Simulation summary

According to transition-state theory on HSE06-D3(BJ)//r²SCAN+rVV10, trichloro(cyclopentadienyl)hafnium adsorbed on a full inhibitor layer of (dimethylamino)trimethylsilane (bound by SiMe3(NMe2) + H* → SiC3H9* + C2H7N; 2.5 per nm²) on amorphous HfO2 with 6.7 OH per nm² (1.19 nm² cell, gas at 10 Pa) (remark: not checked against measurements; one patch of a glass that a learned potential made; with estimated vibrations) has a log10 of the equilibrium fractional coverage of the molecular (non-dissociated) precursor state at 250 °C, ignoring its reactions of -5.7.